First-principles data

Al-doped Si3Ge (P-4m2, 1.04% of Si sites substituted, 3.8×10²⁰ cm⁻³), ordered alloy, periodic array of neutral dopants, site beside 2 Si and 2 Ge, at the undoped r2SCAN lattice, site symmetry mm2, no spin-orbit coupling; DFT (r2SCAN) (remark: the same calculation in HSE06 missed its lab check; another form is close in energy, and other methods may prefer it); rigid-band c-axis hole optical mass of the dopant-free host at the same carrier concentration: 0.322 mₑ; rigid-band in-plane (⊥ c) optical effective mass of the undoped host at the same hole density: 0.325 mₑ
InGaZnO4 (R3m) with Ge on 25% of the In sites (3.1×10²¹ cm⁻³), crystal with Ga and Zn in separate layers, periodic array of neutral dopants, at the undoped r2SCAN lattice, no spin-orbit coupling; DFT (r2SCAN) (remark: the same calculation in HSE06 missed its lab check); optical effective mass along the c axis (undoped host, rigid bands, same electron concentration): 1.01 mₑ; optical effective mass perpendicular to the c axis (undoped host, rigid bands, same electron concentration): 0.561 mₑ
Al-doped Si3Ge (P-4m2, 6.25% of Ge sites substituted, 7.5×10²⁰ cm⁻³), chemically ordered alloy, periodic neutral impurities, r2SCAN lattice of the undoped host, spin-orbit coupling neglected; LAK on r2SCAN geometries (remark: the same calculation in HSE06 missed its lab check); rigid-band c-axis hole optical mass of the dopant-free host at the same carrier concentration: 0.359 mₑ; rigid-band in-plane (⊥ c) optical effective mass of the undoped host at the same hole density: 0.358 mₑ
ZnO (space group P63mc) doped with 1.2×10²¹ cm⁻³ Y (2.78% of the Zn sublattice), periodically repeated neutral dopants, lattice constants fixed at the undoped r2SCAN values, no SOC; LAK on r2SCAN geometries (remark: the same calculation in HSE06 missed its lab check); optical effective mass along the c axis (undoped host, rigid bands, same electron concentration): 0.458 mₑ; optical effective mass perpendicular to the c axis (undoped host, rigid bands, same electron concentration): 0.475 mₑ
2H-MoSe2 (P63/mmc) doped on the Mo site to Ta/(Ta + Mo) = 12.5% (2.0×10²¹ cm⁻³), layered bulk, periodic dopants (q = 0), undoped r2SCAN+rVV10 cell, w/o SOC; LAK on r2SCAN+rVV10 geometries (remark: the same calculation in HSE06 missed its lab check); rigid-band c-axis hole optical mass of the dopant-free host at the same carrier concentration: 1.57 mₑ; rigid-band in-plane (⊥ c) optical effective mass of the undoped host at the same hole density: 0.903 mₑ
B-doped Si3Ge (P-4m2, 3.12% of Ge sites substituted, 3.8×10²⁰ cm⁻³), chemically ordered alloy, periodic neutral impurities, r2SCAN lattice of the undoped host, spin-orbit coupling neglected; TASK on r2SCAN geometries (remark: the same calculation in HSE06 missed its lab check); rigid-band c-axis hole optical mass of the dopant-free host at the same carrier concentration: 0.293 mₑ; rigid-band in-plane (⊥ c) optical effective mass of the undoped host at the same hole density: 0.296 mₑ
gallium-doped 4H-SiC (P6_3mc) containing 1.0×10²¹ cm⁻³ of substitutional Ga_Si (2.08% of that sublattice), periodically repeated neutral dopants, h site coordinated by 4 C, r2SCAN lattice constants of the pristine host, site symmetry 3m, no SOC; LAK on r2SCAN geometries (remark: the same calculation in HSE06 missed its lab check; another form is close in energy, and other methods may prefer it); rigid-band c-axis hole optical mass of the dopant-free host at the same carrier concentration: 0.988 mₑ; rigid-band in-plane (⊥ c) optical effective mass of the undoped host at the same hole density: 1.11 mₑ
2H-WSe2 (P63/mmc) doped on the Se site to P/(P + Se) = 6.25% (2.0×10²¹ cm⁻³), layered bulk, periodic dopants (q = 0), undoped r2SCAN+rVV10 cell, w/o SOC; TASK on r2SCAN+rVV10 geometries (remark: the same calculation in HSE06 missed its lab check); rigid-band c-axis hole optical mass of the dopant-free host at the same carrier concentration: 1.58 mₑ; rigid-band in-plane (⊥ c) optical effective mass of the undoped host at the same hole density: 0.708 mₑ
InGaZnO4:Hf (R3m, 11.1% substitution on the Ga site, [Hf] = 1.4×10²¹ cm⁻³), layered Ga/Zn ordering, periodically repeated neutral impurities, r2SCAN lattice of the pure host crystal, spin-orbit coupling not included; DFT (r2SCAN) (remark: the same calculation in HSE06 missed its lab check); optical effective mass along the c axis (undoped host, rigid bands, same electron concentration): 0.519 mₑ; optical effective mass perpendicular to the c axis (undoped host, rigid bands, same electron concentration): 0.444 mₑ
heavily indium-doped Si3Ge (P-4m2) with 12.5% germanium-site substitution (1.5×10²¹ cm⁻³), chemically ordered alloy, periodic neutral impurities, r2SCAN lattice of the undoped host, spin-orbit coupling neglected; LAK on r2SCAN geometries (remark: the same calculation in HSE06 missed its lab check); rigid-band c-axis hole optical mass of the dopant-free host at the same carrier concentration: 0.390 mₑ; rigid-band in-plane (⊥ c) optical effective mass of the undoped host at the same hole density: 0.388 mₑ
4H-SiC (P63mc) doped with 3.8×10²⁰ cm⁻³ Al (0.781% of the Si sublattice), periodically repeated neutral dopants, h site coordinated by 4 C, r2SCAN lattice constants of the pristine host, site symmetry 3m, no SOC; DFT (r2SCAN) (remark: the same calculation in HSE06 missed its lab check; another form is close in energy, and other methods may prefer it); rigid-band c-axis hole optical mass of the dopant-free host at the same carrier concentration: 1.22 mₑ; rigid-band in-plane (⊥ c) optical effective mass of the undoped host at the same hole density: 1.17 mₑ
SnO2:Br (P42/mnm, 3.12% of the O sublattice, [Br] = 1.7×10²¹ cm⁻³), periodic array of neutral dopants, at the undoped r2SCAN lattice, site symmetry m, no spin-orbit coupling; HSE06 on r2SCAN geometries (remark: this method missed its lab check; another form is close in energy, and other methods may prefer it); optical effective mass along the c axis (undoped host, rigid bands, same electron concentration): 0.376 mₑ; optical effective mass perpendicular to the c axis (undoped host, rigid bands, same electron concentration): 0.463 mₑ
heavily arsenic-doped Si3Ge (P-4m2) with 12.5% germanium-site substitution (1.5×10²¹ cm⁻³), chemically ordered alloy, periodic neutral impurities, r2SCAN lattice of the undoped host, spin-orbit coupling neglected; LAK on r2SCAN geometries (remark: the same calculation in HSE06 missed its lab check); optical effective mass along the c axis (undoped host, rigid bands, same electron concentration): 0.508 mₑ; optical effective mass perpendicular to the c axis (undoped host, rigid bands, same electron concentration): 0.457 mₑ
2H-WS2 (P63/mmc) doped on the S site to Br/(Br + S) = 6.25% (2.3×10²¹ cm⁻³), layered bulk, periodic dopants (q = 0), undoped r2SCAN+rVV10 cell, w/o SOC; r2SCAN on r2SCAN+rVV10 geometries (remark: the same calculation in HSE06 missed its lab check); optical effective mass along the c axis (undoped host, rigid bands, same electron concentration): 0.756 mₑ; optical effective mass perpendicular to the c axis (undoped host, rigid bands, same electron concentration): 0.600 mₑ
phosphorus-doped 4H-SiC (P6_3mc) containing 1.0×10²¹ cm⁻³ of substitutional P_Si (2.08% of that sublattice), neutral dopant in a periodic supercell, quasi-cubic site with 4 C neighbors, undoped r2SCAN lattice parameters, 3m site symmetry, without SOC; TASK on r2SCAN geometries (remark: the same calculation in HSE06 missed its lab check; another form is close in energy, and other methods may prefer it); optical effective mass along the c axis (undoped host, rigid bands, same electron concentration): 0.554 mₑ; optical effective mass perpendicular to the c axis (undoped host, rigid bands, same electron concentration): 0.371 mₑ
2H-WS2:As (P63/mmc, [As] = 5.7×10²⁰ cm⁻³, 1.56% of S sites), layered bulk, periodic dopants (q = 0), undoped r2SCAN+rVV10 cell, w/o SOC; LAK on r2SCAN+rVV10 geometries (remark: the same calculation in HSE06 missed its lab check); rigid-band c-axis hole optical mass of the dopant-free host at the same carrier concentration: 0.882 mₑ; rigid-band in-plane (⊥ c) optical effective mass of the undoped host at the same hole density: 0.690 mₑ
ZnO (space group P63mc) doped with 2.6×10²¹ cm⁻³ Ga (6.25% of the Zn sublattice), periodically repeated neutral dopants, lattice constants fixed at the undoped r2SCAN values, no SOC; TASK on r2SCAN geometries (remark: the same calculation in HSE06 missed its lab check); optical effective mass along the c axis (undoped host, rigid bands, same electron concentration): 0.545 mₑ; optical effective mass perpendicular to the c axis (undoped host, rigid bands, same electron concentration): 0.567 mₑ
Ga-site-doped InGaZnO4 (R3m, Hf/(Hf + Ga) = 4 at.%, N_Hf = 4.9×10²⁰ cm⁻³), layered Ga/Zn ordering, periodically repeated neutral impurities, r2SCAN lattice of the pure host crystal, spin-orbit coupling not included; DFT (r2SCAN) (remark: the same calculation in HSE06 missed its lab check); optical effective mass along the c axis (undoped host, rigid bands, same electron concentration): 0.355 mₑ; optical effective mass perpendicular to the c axis (undoped host, rigid bands, same electron concentration): 0.354 mₑ
In-site-doped InGaZnO4 (R3m, W/(W + In) = 6.25 at.%, N_W = 7.7×10²⁰ cm⁻³), crystal with Ga and Zn in separate layers, periodic array of neutral dopants, at the undoped r2SCAN lattice, site symmetry 3m, no spin-orbit coupling; TASK on r2SCAN geometries (remark: the same calculation in HSE06 missed its lab check; dopant states pin the Fermi level, so the carrier count is an estimate); optical effective mass along the c axis (undoped host, rigid bands, same electron concentration): 0.326 mₑ; optical effective mass perpendicular to the c axis (undoped host, rigid bands, same electron concentration): 0.325 mₑ
Zn-site-doped InGaZnO4 (R3m, Hf/(Hf + Zn) = 6.25 at.%, N_Hf = 7.7×10²⁰ cm⁻³), layered Ga/Zn ordering, periodically repeated neutral impurities, r2SCAN lattice of the pure host crystal, spin-orbit coupling not included; DFT (r2SCAN) (remark: the same calculation in HSE06 missed its lab check); optical effective mass along the c axis (undoped host, rigid bands, same electron concentration): 0.606 mₑ; optical effective mass perpendicular to the c axis (undoped host, rigid bands, same electron concentration): 0.458 mₑ
InGaZnO4:Si (R3m, 25% substitution on the Zn site, [Si] = 3.1×10²¹ cm⁻³), layered Ga/Zn ordering, periodically repeated neutral impurities, r2SCAN lattice of the pure host crystal, spin-orbit coupling not included; LAK on r2SCAN geometries (remark: the same calculation in HSE06 missed its lab check); optical effective mass along the c axis (undoped host, rigid bands, same electron concentration): 1.04 mₑ; optical effective mass perpendicular to the c axis (undoped host, rigid bands, same electron concentration): 0.694 mₑ
GaN (space group P63mc) doped with 1.2×10²¹ cm⁻³ Se (2.78% of the N sublattice), periodically repeated neutral dopants, lattice constants fixed at the undoped r2SCAN values, no SOC; DFT (r2SCAN) (remark: the same calculation in HSE06 missed its lab check); optical effective mass along the c axis (undoped host, rigid bands, same electron concentration): 0.429 mₑ; optical effective mass perpendicular to the c axis (undoped host, rigid bands, same electron concentration): 0.482 mₑ
As-doped Si3Ge (P-4m2, 0.694% of Si sites substituted, 2.5×10²⁰ cm⁻³), ordered alloy, periodic array of neutral dopants, site beside 2 Si and 2 Ge, at the undoped r2SCAN lattice, site symmetry mm2, no spin-orbit coupling; TASK on r2SCAN geometries (remark: the same calculation in HSE06 missed its lab check; another form is close in energy, and other methods may prefer it); optical effective mass along the c axis (undoped host, rigid bands, same electron concentration): 0.321 mₑ; optical effective mass perpendicular to the c axis (undoped host, rigid bands, same electron concentration): 0.557 mₑ
2H-MoSe2 (P63/mmc) with V on 2% of the Mo sites (3.2×10²⁰ cm⁻³), bulk layered crystal, periodic array of neutral dopants, at the undoped r2SCAN+rVV10 lattice, no spin-orbit coupling; r2SCAN on r2SCAN+rVV10 geometries (remark: the same calculation in HSE06 missed its lab check); rigid-band c-axis hole optical mass of the dopant-free host at the same carrier concentration: 1.24 mₑ; rigid-band in-plane (⊥ c) optical effective mass of the undoped host at the same hole density: 0.864 mₑ